Calculated properties

diamond cubic Si [Fd-3m], Zn on Si's site next to interstitial F, charge 0, spin 1/2, about Cs symmetry, nucleus: Si with 4 Si at 2.35 to 2.36 Å, 3.68 Å from the atom with the most spin by DD-PBE0 on HSE06 geometries (remark: the isotropic part lacks core polarization) -> isotropic ²⁹Si hyperfine coupling a -19.9 MHz, axial ²⁹Si hyperfine coupling b (A∥ = a + 2b) -5.70 MHz